Within r2SCAN ΔSCF, the metal atom (of those within 4 Å) whose 1s level changes most at an O vacancy (charge +2) in low-density amorphous InGaZnO₄ (4.75 g/cm³) (remark: not checked against measurements; a learned potential made the glass; without the cell's charged background, about 0.2 eV higher per unit of positive charge; some sites aren't minima in HSE06; some sites include a lasting rearrangement of the glass) is found to have a core-level In 3d binding-energy shift (relative to its element's mean in the defect-free film, mean over 12 sites where that is In) of 0.66 eV, a core-level In 3d binding-energy shift (relative to its element's mean in the defect-free film, lowest of 12 sites where that is In) of 0.04 eV, a core-level In 3d binding-energy shift (relative to its element's mean in the defect-free film, highest of 12 sites where that is In) of 1.08 eV, a core-level In 3d binding-energy shift (relative to its element's mean in the defect-free film, mean over the 9 sites where it's bonded to 4 O) of 0.64 eV and a core-level In 3d binding-energy shift (relative to its element's mean in the defect-free film, mean over the 3 sites where it's bonded to 5 O) of 0.70 eV.